First-principles data

formula & symmetry & system & method & result \\
\hline
Zr$_{6}$RhAl$_{2}$ & P-62m & Hg at the Al position (Hg$_{Al}$), 1/6 substitution & DFT-PBEsol & density of states within about 0.4 eV of the Fermi level 1.040 states/eV per atom \\
Ni$_{5}$GaBi & P4/mmm & neutral antisite Ni on the Ga sublattice (Ni$_{Ga}$), periodic cell with 28 atoms & SOGGA & density of states within about 0.4 eV of the Fermi level 1.048 states/eV per atom; spin polarisation near the Fermi level -3.35 %; net spin moment of the cell 0.579 μB; largest spin moment on one atom 0.175 μB \\
Ti$_{3}$TaC & C2/m & N at the C position (N$_{C}$), 1/6 substitution & DFT-PBEsol & density of states within about 0.4 eV of the Fermi level 0.992 states/eV per atom \\
RhMn$_{3}$Se$_{8}$ & P-3m1 & - & r2SCAN+rVV10 & density of states within about 0.4 eV of the Fermi level 0.337 states/eV per atom; spin polarisation near the Fermi level 33.90 %; shear modulus (Hill average) 18.84 GPa; Young's modulus (Hill average) 49.46 GPa; elastic constant C11 101.6 GPa; elastic constant C12 39.93 GPa \\
Zr3C2 & Immm & - & DFT-PBEsol & density of states within about 0.4 eV of the Fermi level 0.484 states/eV per atom; shear modulus (Hill average) 112.2 GPa; Young's modulus (Hill average) 275.6 GPa; Poisson's ratio (Hill average) 0.228; longitudinal speed of sound in a polycrystal 7.019 km/s; transverse speed of sound in a polycrystal 4.167 km/s \\
Mg3La3PdAu2 & P31m & - & r2SCAN-L & density of states within about 0.4 eV of the Fermi level 0.857 states/eV per atom \\
ordered Ta$_{0.5}$Nb$_{0.5}$W & F-43m & Zr at the Ta position (Zr$_{Ta}$), 12.5% Zr doping & r2SCAN+SOC & density of states within about 0.4 eV of the Fermi level 0.738 states/eV per atom \\
YTaNbGe$_{2}$ & F222 & - & DFT (LDA) & density of states within about 0.4 eV of the Fermi level 0.331 states/eV per atom \\
Sr$_{2}$PdIn$_{2}$Sn$_{4}$ & I4/mmm & neutral Pd self-interstitial (Pd$_{i}$), periodic cell with 36 atoms & DFT (r2SCAN) & density of states within about 0.4 eV of the Fermi level 0.450 states/eV per atom \\
ZrAg$_{4}$ & C2/m & - & DFT (LDA) & density of states within about 0.4 eV of the Fermi level 0.410 states/eV per atom \\
Ru3AuAl4 & Pmmm & Pd substituting for Ru (14-fold site), 1 in 12 & DFT (r2SCAN) & density of states within about 0.4 eV of the Fermi level 0.212 states/eV per atom \\
Ti3NbN4 & Pm-3m & Zr substituting for Ti, 1 in 12 & DFT-PBEsol & density of states within about 0.4 eV of the Fermi level 0.427 states/eV per atom \\
Zr$_{2}$PdNiCu$_{2}$Ga$_{2}$ & P-4m2 & - & GAM & density of states within about 0.4 eV of the Fermi level 0.402 states/eV per atom \\
Ba$_{4}$In$_{2}$O & P2$_{1}$/m & B at the O position (B$_{O}$), 1/4 substitution & optPBE-vdW & density of states within about 0.4 eV of the Fermi level 0.824 states/eV per atom \\
Mg$_{4}$YPt$_{2}$ & P4$_{2}$/mnm & - & r2SCAN+SOC & density of states within about 0.4 eV of the Fermi level 0.492 states/eV per atom \\
Nb$_{12}$Pd$_{3}$In & Pmmm & neutral Nb vacancy defect (Vac$_{Nb}$) (site 5 of 5), periodic cell with 32 atoms & DFT (r2SCAN) & density of states within about 0.4 eV of the Fermi level 0.977 states/eV per atom \\